Computed values

RuNbO4 (space group Cmmm) was studied in PBE+rVV10L, where its density of states N(E) averaged over approximately E<sub>F</sub> ± 0.4 eV equals 0.626 states/eV per atom and its max. atomic spin moment m<sub>s</sub> equals 0.429 μ_B.
Within DFT-r2SCAN, tetragonal RuCuAl<sub>4</sub> intermetallic (space group P4/nmm) (+2% biaxial strain parallel to (001), zero out-of-plane strain) is found to have a density of states N(E) averaged over approximately E<sub>F</sub> ± 0.4 eV of 0.398 states/eV per atom, a strain energy E<sub>s</sub> of 10.21 meV per atom and an average in-plane stress (tensile positive) of 4.893 GPa.
Within PBE+D3(BJ), W2MoReS8 (space group Cm) (+1% biaxial strain in the (100) plane) is found to have a density of states N(E) averaged over approximately E<sub>F</sub> ± 0.4 eV of 0.238 states/eV per atom, a strain energy E<sub>s</sub> of 2.360 meV per atom and an average in-plane stress (tensile positive) of 2.308 GPa.
hexagonal ReMo<sub>3</sub>S<sub>4</sub>Se<sub>4</sub> (space group P-6m2) was studied in PBE+D3(BJ), where its density of states N(E) averaged over approximately E<sub>F</sub> ± 0.4 eV equals 0.248 states/eV per atom, its spin polarisation in the vicinity of the Fermi level equals 18.11 % and its max. atomic spin moment m<sub>s</sub> equals 0.410 μ_B.